* tetragonal InRh4MgSc2 (space group P4/mmm, No. 123): r2SCAN per-atom electron population of the occupied Sc(3d) states 1.8, scandium 3d band centre (filled states only, Fermi level at zero) -2.40 eV, per-atom electron population of the occupied Rh(4d) states 8.5, rhodium 4d band centre (filled states only, Fermi level at zero) -2.24 eV, per-atom electron population of the occupied In(5s) states 1.1, indium 5s band centre (filled states only, Fermi level at zero) -6.29 eV
* tetragonal CsSbClF3 (space group I-42m, No. 121): r2SCAN shear elastic modulus 7.8 GPa, Young's modulus (Y) 20.0 GPa, Poisson's ratio 0.29, theoretical density 4.02 g/cm³, incompressibility K 15.6 GPa, universal elastic anisotropy index 0.46; vs measured: density = 3.98 g/cm³ (single crystal)
* Nb3V2Ru (space group Cmmm): r2SCAN ωp 4.81 eV, square root of the mean-square Fermi velocity 4.01 ×10⁵ m/s, ρλ 9.37 ×10⁻¹⁶ Ω m², minimum plasma frequency 3.90 eV, highest plasma frequency ωp in any direction 5.56 eV, ρ0λ along the best axis 7.24 ×10⁻¹⁶ Ω m²
* triclinic K2Mn(SO4)2·4H2O (space group P-1, No. 2): r2SCAN+U μ_0M_s 0.21 T
* monoclinic Zn4Pt2Ca3 (space group C2/m, No. 12): r2SCAN PDOS(EF) of calcium 3d orbitals per eV per atom of Ca 0.43, PDOS(EF) of platinum 5d orbitals per eV per atom of Pt 0.17, PDOS(EF) of zinc 3d orbitals per eV per atom of Zn 0.007
* orthorhombic tantalum dioxychloride (space group Cmcm, No. 63): r2SCAN+rVV10 mdh* 4.1 m_0, 300 K effective density of valence-band states NV 2.1e+20 cm^-3, valence-band separation Ev1 − Ev2 0.02 eV
* triclinic C9H6Cl4N4O2 (space group P-1, No. 2): r2SCAN+rVV10 me* at 5° from [1−10] 3.9 m_0, me* at 8° from [110] 5.5 m_0, me* at 4° from the ab-plane normal 15 m_0
* MnFeO3 (space group Ibca): r2SCAN+U effective mass of electrons along the crystallographic c axis 1.9 m_0, electron effective mass along b 15 m_0, electron effective mass along the a axis 20 m_0
* Y4SbSe3 (space group I4/mmm): r2SCAN+rVV10 wavelength of the reflectance dip 570 nm, reflectivity at the dip 10 %
* orthorhombic HgCsPo (space group Immm, No. 71): r2SCAN+rVV10 Cs-site Vzz -2.89 ×10²¹ V/m², electric field gradient asymmetry η at the cesium nucleus 0.90, magnitude of the Cs quadrupole coupling constant 0.240 MHz, position of the highest-frequency peak in the cesium NQR spectrum 0.047 MHz, Po-site Vzz -63.7 ×10²¹ V/m², electric field gradient asymmetry η at the polonium nucleus 0.89
* orthorhombic Cm2MoN4 (space group Fddd, No. 70): r2SCAN conduction-band effective mass 0.42 m_0
* ZnSb2O3Br2 (space group P-1): r2SCAN+rVV10 nearest-neighbour Zn–O distance 1.96 angstrom, nearest-neighbour Sb–O distance 2.02 angstrom, nearest-neighbour Zn–Br distance 2.43 angstrom, nearest-neighbour Sb–Br distance 2.89 angstrom